{"compound": "Y2Re3Ru", "space_group": "P63/mmc", "system": "(10-10) surface", "method": "r2SCAN", "surface energy [J/m²]": 2.07}
{"compound": "CsKSb", "space_group": "R-3m", "system": "(10-11) surface", "method": "r2SCAN", "surface energy [J/m²]": 0.19}
{"compound": "BiRhTe", "space_group": "P213", "system": "(100) surface", "method": "r²SCAN+rVV10", "surface energy [J/m²]": 0.98}
{"compound": "Bi2FeGaO6 (bismuth iron gallium oxide)", "space_group": "#1", "system": "(100) facet", "method": "r²SCAN+U", "surface energy [J/m²]": 0.70}
{"compound": "HfGeBr4Cl2(001) surface", "space_group": "#1", "method": "r2SCAN", "surface energy [J/m²]": 0.02}
{"compound": "KSc2Te4 (potassium scandium telluride)", "space_group": "#10", "system": "(001) facet", "method": "r2SCAN", "surface energy [J/m²]": 0.19}
{"compound": "lithiowodginite (LiTa3O8)", "system": "(110) facet", "method": "r2SCAN", "surface energy [J/m²]": 1.01}
{"compound": "Li-Nb-Ga compound LiNbGa2", "space_group": "#123", "system": "(111) facet", "method": "PBEsol", "surface energy [J/m²]": 1.62}
{"compound": "Na-Li-Zn compound Na2Li2Zn15", "space_group": "#166", "system": "(11-20) facet", "method": "r2SCAN", "surface energy [J/m²]": 0.86}
{"compound": "Li2CdZnGa6As8(010) surface", "space_group": "#25", "method": "r²SCAN+rVV10", "surface energy [J/m²]": 0.78}
{"compound": "SrIr2O4 (strontium iridium oxide)", "space_group": "#62", "system": "(100) facet", "method": "r2SCAN", "surface energy [J/m²]": 1.25}
{"compound": "BiGeTe3(0001) surface", "space_group": "#148", "method": "r²SCAN+rVV10", "surface energy [J/m²]": 0.14}
{"compound": "NaMgBrCl2(120) surface", "space_group": "#62", "method": "r2SCAN", "surface energy [J/m²]": 0.28}
{"compound": "K2BiIrO6 (potassium bismuth iridium oxide)", "space_group": "#225", "system": "(331) facet", "method": "r2SCAN", "surface energy [J/m²]": 0.42}
{"compound": "KBaYWO6(210) surface", "space_group": "#216", "method": "r2SCAN", "surface energy [J/m²]": 1.24}
{"compound": "Ra2SiO4(10-11) surface", "space_group": "#164", "method": "r2SCAN", "remark": "perhaps lowered by a distortion", "surface energy [J/m²]": 0.66}
{"compound": "Y-Zn-Ga compound YZnGa", "space_group": "#186", "system": "(10-13) facet", "method": "r2SCAN", "surface energy [J/m²]": 1.40}
{"compound": "PbSn2GeTe4(100) surface", "space_group": "#8", "method": "r²SCAN+rVV10", "surface energy [J/m²]": 0.34}
{"compound": "ZnBe3Se4", "space_group": "Pmn21", "system": "(210) surface", "method": "r²SCAN+rVV10", "surface energy [J/m²]": 0.60}
{"compound": "Na2SnGeI3Br3(10-1) surface", "space_group": "#11", "method": "r²SCAN+rVV10", "surface energy [J/m²]": 0.14}
{"compound": "MgMoN2", "space_group": "P63/mmc", "system": "(10-14) surface", "method": "r2SCAN", "surface energy [J/m²]": 2.86}
{"compound": "MgAl4Ti5N10 (magnesium aluminum titanium nitride)", "space_group": "#156", "system": "(01-17) facet", "method": "r2SCAN", "surface energy [J/m²]": 2.55}
{"compound": "ZrTaB4 (zirconium tantalum boride)", "space_group": "#191", "system": "(0001) facet", "method": "r2SCAN", "surface energy [J/m²]": 3.18}
{"compound": "HfSnS2 (hafnium tin sulfide)", "space_group": "#194", "system": "(0001) facet", "method": "r²SCAN+rVV10", "surface energy [J/m²]": 0.43}